DFT results

At the HISS level, an O vacancy with added F near the interface of monoclinic HfO2(001) on amorphous SiO2 (0.5 Å into the monoclinic HfO2 from interface 2) (remark: one site in one model; includes a wider rearrangement of the stack; the same calculation in HSE06 missed its lab check) shows an ε(+1/-1) − E_VBM (monoclinic HfO2) of 4.61 eV and an ε(-1/-2) − E_VBM (monoclinic HfO2) of 6.02 eV.